DFT results

Calculations on the reaction Co(Me-amd)2* + H* → Co(Me-amd)* + HMe-amd* on Co(0001) (HMe-amd: N,N'-dimethylacetamidine, Me-amd: N,N'-dimethylacetamidinate) with r2SCAN+rVV10//rev-vdW-DF2 (remark: the same calculation in rev-vdW-DF2 missed its lab check; its magnetic state may differ from rev-vdW-DF2's) yield an activation barrier from the separately adsorbed reactants of 1.79 eV.
With r²SCAN, we obtain for an O atom (bonded to 1 In and 3 Zn; 3.75 Å from the defect) at interstitial H (charge -1; as a hydroxyl; nearest metals Zn at 2.3 Å, Zn at 2.3 Å, Zn at 2.6 Å, In at 2.6 Å and In at 2.6 Å) in amorphous In-Zn mixed oxide with a molar In-to-Zn ratio of 1:5 (remark: such values missed their lab check; a learned potential made the glass; metals trap two of the electrons, and in HSE06 such forms are almost never as stable as charge +1) a quadrupole coupling C_Q of ¹⁷O of 1.77 MHz and a field-gradient asymmetry η of 0.49.
With HSE06 on r2SCAN geometries, we obtain for a Zn atom (bonded to 4 O; 3.78 Å from the defect) at an O vacancy with one H 2.5 Å away (charge -1; as H on metal; the missing O was bonded to 3 In and 1 Ga; the metals nearest to the vacant site are Ga at 1.6 Å, In at 2.1 Å, In at 2.2 Å, In at 2.4 Å and In at 3.6 Å) in amorphous oxide with a metal composition of In:Ga:Zn = 10:1:1 (remark: such values missed their lab check; a learned potential made the glass; the structure isn't a minimum in HSE06; metals trap two of the electrons, and in HSE06 such forms are almost never as stable as charge +1) a quadrupole coupling C_Q of ⁶⁷Zn of 27.6 MHz.
With r²SCAN, we obtain for N_i in monoclinic ZrO2 (space group No. 14) (M_tot = 0 μ_B at q = +3, M_tot = 1 μ_B at q = +2) (remark: this method missed its lab check) a transition level above valence band (+3/+2) of 0.47 eV and a transition level below conduction band (+3/+2) of 3.69 eV.
Calculations on an O atom (bonded to 1 In and 2 Ga; 3.24 Å from the defect) at an O vacancy (charge 0; the missing O was bonded to 2 In, 1 Ga and 1 Zn; nearest metals In at 1.7 Å, In at 1.9 Å, Zn at 2.6 Å, Ga at 3.2 Å and Ga at 3.3 Å) in amorphous oxide with a metal composition of In:Ga:Zn = 5:1:3 with HSE06 on r2SCAN geometries (remark: such values missed their lab check; a learned potential made the glass) yield a quadrupole coupling C_Q of ¹⁷O of 5.16 MHz.
Calculations on a Ga atom (neighbours O at 1.80, 1.84, 1.87 and 1.94 Å; nearest metal Ga at 2.80 Å; 3.7 Å from the defect) at interstitial H (charge +1; as a hydroxyl; nearest metals Ga at 2.5 Å, In at 2.7 Å, In at 2.8 Å, Ga at 3.1 Å and In at 3.1 Å) in amorphous In-Ga mixed oxide with a molar In-to-Ga ratio of 2:1 with HSE06 ΔSCF on r2SCAN geometries (remark: not checked against measurements; a learned potential made the glass; includes a lasting rearrangement of the glass; without the cell's charged background, about 0.2 eV higher per unit of positive charge) yield a core-level Ga 2p binding-energy shift (relative to its element's mean in the defect-free film) of 0.05 eV.
With PBEsol, we obtain for polar orthorhombic ZrO2 (space group 29) with cation-site Nd at 6.25% and compensating O vacancies on 1.56% of the O sublattice ((001) film, -2% biaxial strain, Zr30Nd2O63 SQS cell, homogeneous polarization switching via the tetragonal phase) (remark: the same calculation in r2SCAN+rVV10 missed its lab check; real films switch at far lower fields) an intrinsic coercive field from the path's steepest slope (forward) of 7.5 MV/cm and an intrinsic coercive field from the path's steepest slope (backward) of 3.9 MV/cm.
With r2SCAN+rVV10//rev-vdW-DF2, we obtain for CH2C(O)O adsorbed on the Ir (100) facet (remark: the same calculation in rev-vdW-DF2 missed its lab check) a formation energy (against CH4(g), H2O(g) and H2(g)) of 1.81 eV.
Calculations on the reaction Si-O + H2S → Si-SH + H-O of one molecule with one Si-O bond in organosilicate glass (SiCOH) with one methyl group to three Si (modelled as Si30C10O55H30) (at one 1.62 Å bond picked as typical, with the attacked Si bonded to 4 O, and the leaving O to 2 Si at an angle of 136° to the bond) with r2SCAN+rVV10 (remark: the glass is a bond-switching model; the highest of 2 saddles; rough, as the saddle's unstable mode wasn't resolved) yield a zero-point correction to the transition-state energy (relative to the free gas and the empty glass) of 0.12 eV.
Calculations on the removal of one surface atom as SiF3(g) on F-terminated Si(111) (one F per top Si atom) with 5.2 F per nm² additionally adsorbed (1.15 nm^2 surface supercell) with r2SCAN+rVV10 (remark: not checked against measurements; a rebuilt layer, which a real surface needn't reach; an upper bound) yield a removal energy (at the easiest site found, with any ligands taken from the surface) of 3.18 eV.
Calculations on the (111) cubic BN surface (space group No. 216) (stepped cleavage, slab 18.8 Å thick, in-plane lattice vectors of 5.11 and 5.11 Å at 60° to each other, boron atom 1.75 Å deeper than the top atom of one face) with r²SCAN (remark: may depend on the slab's thickness; the slab has begun to turn into another phase) yield a Bader charge of 2.23 e and a shortest B-N distance of 1.562 Å.
With DD-PBE0 on HSE06 geometries, we obtain for the Ti_Al–Si_Al complex in wurtzite AlN (space group No. 186) (charge 0, spin 1, about C1 symmetry, nucleus: Al with 4 N at 1.83 to 1.91 Å, 3.14 Å from the atom with the most spin) (remark: the isotropic part lacks core polarization) an isotropic ²⁷Al hyperfine coupling a of 7.20 MHz and an axial ²⁷Al hyperfine coupling b (A∥ = a + 2b) of 0.65 MHz.
With PBE0-D3(BJ)//ωB97X-D3(BJ), we obtain for gaseous Co(acac)(CO) (name: (acetylacetonato)(carbonyl)cobalt) (remark: not checked against measurements) a vertical ionization energy of 7.61 eV, an adiabatic ionization energy of 7.03 eV and an anion vertical detachment energy of 1.07 eV.
With r2SCAN ΔSCF on r2SCAN+rVV10 geometries, we obtain for a C atom (in a molecule with no bond to the surface; bonded to H, 2 C and Ru; one of 8 alike) of intact adsorbed Ru(EtCp)2 on β-Si3N4(0001) surface with 6.0 NH2 and 6.0 NH groups per nm² (θ = 0.67 nm⁻²) (remark: not checked against measurements) a core-level C 1s binding-energy shift (relative to C bonded to H, 2 C and Ru in gaseous Ru(EtCp)2, a mean over 8 such atoms) of -0.80 eV, an initial-state part of the C 1s shift (relative to C bonded to H, 2 C and Ru in gaseous Ru(EtCp)2, a mean over 8 such atoms) of -0.10 eV and a final-state (screening) part of the C 1s shift (relative to C bonded to H, 2 C and Ru in gaseous Ru(EtCp)2, a mean over 8 such atoms) of -0.70 eV.
Calculations on CH3N(CH3)CH2C(CH3)O adsorbed on Al/Cu-terminated η2-CuAl(001) (axes b < c < a) with r2SCAN+rVV10//rev-vdW-DF2 (remark: the same calculation in rev-vdW-DF2 missed its lab check on binding energies) yield a harmonic free energy of adsorption at 10 Pa (200 °C) of -1.31 eV, a harmonic free energy of adsorption at 10 Pa (300 °C) of -0.98 eV and a harmonic free energy of adsorption at 10 Pa (400 °C) of -0.66 eV.
With r2SCAN+rVV10, we obtain for single H atom on free-standing 1H-MoS2 (monolayer), O_S substitutional defect on the upper face (remark: r2SCAN+rVV10 missed the one such barrier measured) an energy relative to the free atom (at the transition state for passing through) of 0.20 eV, an energy relative to ½ H2 (at the transition state for passing through) of 2.53 eV and an energy relative to an adatom on the pristine sheet (at the transition state for passing through) of 0.96 eV.
Calculations on the N_O–N_O complex in ordered Hf0.5Zr0.5O2 (space group No. 7) (polar orthorhombic phase, Hf and Zr in alternate (001) planes, charge +3, spin 1/2, on the O site with 2 Hf and 1 Zr at a mean 2.11 Å and the O site with 2 Hf and 2 Zr at a mean 2.19 Å, about C1 symmetry, nucleus: O with 2 Zr at 1.97 to 2.15 Å and 1 Hf at 2.09 Å, 3.07 Å from the atom with the most spin) with r2SCAN on HSE06 geometries (remark: the sign means little, as η is near 1) yield a quadrupole coupling eQVzz/h of ¹⁷O of 0.96 MHz.
Calculations on interstitial O near the interface of HfO2/SiO2 on Si0.75Ge0.25(001) strained to Si (0.0 Å into the Si0.75Ge0.25 from interface 1, the upper (001) face of Si0.75Ge0.25 against SiO2, bonded to 2 Si at charge 0, bonded to 2 Si at charge -2) with r²SCAN (remark: one site in one model; shallow levels aren't counted; the defect moves or rebonds away from this site) yield a stable charge across the gap of Si0.75Ge0.25 of 0.00 e.
Calculations on the reaction Ge-Se + HF → Ge-F + H-Se of one molecule with one Ge-Se bond in GeSe (amorphous) (a single typical 2.4 Å bond between the attacked Ge (bound to 4 Se) and the leaving Se (bound to 2 Ge, bond angle 98°)) with PBE0-D3(BJ) on r2SCAN+rVV10 geometries (remark: barely checked against measurements; a learned potential made the glass; probably about 0.2 eV too low, to judge by coupled cluster on molecules; the highest of 2 saddles) yield a transition-state energy (relative to the free gas and the empty glass) of 1.37 eV and an activation barrier (from the molecule's lowest state beside the bond) of 1.58 eV.
Calculations on the reactant complex (RC) for the ligand-exchange reaction SiBr4 + Al(C2H5)3 → SiBr3CH2CH3 + Al(C2H5)2Br in the gas phase (singlet spin state) with ωB97X-D3(BJ) yield a Si-Br distance (bond that the reaction breaks) of 2.21 Å, a Si-Br Mayer bond order (bond that the reaction breaks) of 1.12, a Al-C distance (bond that the reaction breaks) of 1.97 Å, a Al-C Mayer bond order (bond that the reaction breaks) of 1.04, a Si-C distance (bond that the reaction forms) of 3.97 Å and a Si-C Mayer bond order (bond that the reaction forms) of 0.00.
Calculations on the Σ13 (31-40)[0001] symmetric tilt grain boundary in AlB2-type TiB2 with r2SCAN + Landauer transport (remark: this method missed its lab check on pure metals' clean boundaries) yield a specific resistance of 2.71 fΩ m², a mean electron reflection probability of 48.6 % and a Landauer conductance per area of 0.1794 ×10¹⁵ S/m².
Calculations on the intermediate in the aqueous cleavage of the W-N bond of WO2(OH)-NHWO2OH (a cluster model of the oxidised surface of a nitride of W) by H2O2 (keeping its O-O bond) (3 further explicit waters, etchant at 1 mol/L, a path on which the metal first binds the new group; at this point: with the bond whole and a new group other than water on the metal) with ωB97M-V/SMD//B3LYP-D4 yield a W-N Wiberg bond order (bond to the leaving group) of 0.26, an intrinsic atomic orbital charge on the central W of 2.04 e and an intrinsic atomic orbital charge on the leaving N of -0.96 e.
With r2SCAN with HSE06 band edges, we obtain for Ce on Ta's site in ferroelectric LiTaO3 (space group R3c) (remark: less sure for a partly filled d or f shell; the host's gap is unsure; not checked against measurements) a transition level above valence band (+3/+1) of 1.03 eV, a transition level below conduction band (+3/+1) of 4.40 eV, a transition level above valence band (+1/-1) of 1.13 eV, a transition level below conduction band (+1/-1) of 4.30 eV, a transition level above valence band (-1/-2) of 4.34 eV and a transition level below conduction band (-1/-2) of 1.10 eV.
Calculations on F-decorated O vacancy near the interface of amorphous ZrO2 on amorphous SiO2 (0.3 Å deep in a-ZrO2, measured from interface 1) with TASK (remark: one site in one model; the glass itself may hold the carrier; the same calculation in HSE06 missed its lab check) yield a transition level above valence band of amorphous ZrO2 (+1/0) of 4.41 eV and a transition level above valence band of amorphous ZrO2 (0/-1) of 4.41 eV.
Calculations on a vacancy of La in rhombohedral LaAlO3 (space group R-3c) (net spin 5 μB at charge +2 and 4 μB at charge +1) with HSE06 (remark: from an extrapolated curve; such values missed their lab check) yield a relaxation energy (charge +2, from the geometry of charge +1) of 0.93 eV and a Huang Rhys factor (charge +2, from the geometry of charge +1) of 31.
With harmonic transition-state theory on rev-vdW-DF2, we obtain for the surface reaction HCHO_ads → CH2_ads + O_ads on Ru(0001) with 9.8 × 10¹⁴ cm⁻² of preadsorbed CO (cell cross-section 1.02 nm^2) (remark: this method missed its lab check on clean surfaces' barriers; any barrier to entering the layer is left out) a log10 of the reaction probability per collision from the gas (300 °C, if the layer doesn't block it) of -3.8.
With r2SCAN+rVV10, we obtain for the band of the symmetric Rh-O stretch of OH bonded to three Rh (one mode per cell) at the reacting site after the step H2O → OH* + H* (H2O dissociates at a bond to H) on Rh(111) (clean) (supercell cross-section 1.0 nm²) (remark: not checked against measurements; the product may have lower forms) an infrared intensity (per cell, field normal to the surface) of 2.2 km/mol.
Calculations on dissociation of adsorbed Al(N(CH3)2)(cyclopentadienyl) into adsorbed Al(N(CH3)2) and adsorbed cyclopentadienyl on the Al-terminated (10-11) surface of Ni2Al3 with r2SCAN+rVV10//rev-vdW-DF2 (remark: this method puts whole depositions too far uphill) yield a reaction energy (each species adsorbed separately) of -0.27 eV.
Calculations on interstitial F in bixbyite In2O3 (space group Ia-3) (charge 0, C1 symmetry) with HSE06 at r2SCAN's lattice yield a mean distance from F to 2 In neighbours (for the defect's F) of 2.145 Å.
Calculations on vacancy-mediated Y diffusion in cubic RhAl (space group No. 221) (Al-site substitutional–vacancy pair, vacancy also on the Al site) with r²SCAN yield a Bader charge of Y (in the lowest state) of 1.56 e, a magnetic moment of Y (in the lowest state) of 0 μB, a relaxation volume (in the lowest state) of 7.2 Å³, a shortest Y-Rh distance (in the lowest state) of 2.64 Å and a shortest Y-Al distance (in the lowest state) of 3.03 Å.
With r2SCAN + one-dimensional multiphonon theory with HSE06 coupling, we obtain for Hf on Al's site next to interstitial H in α-Al2O3 (space group R-3c) (net spin 0 μB at charge +2 and 1 μB at charge +1, in a metastable form at charge +2) (remark: one charge is never the lowest (negative U); the pair isn't bound at some charges; one vibration describes it poorly; other routes probably dominate; such values missed their lab check badly, and real capture can be far faster) a direct multiphonon capture cross-section at 300 K (electron capture at charge +2) of 7e-14 cm².
With r²SCAN, we obtain for F_i in tetragonal MoSi2 (space group No. 139) (lowest-energy site, F coordinated by 1 Si and 1 Mo) a Bader charge of F of -0.97 e and a Bader volume of F of 8.3 Å³.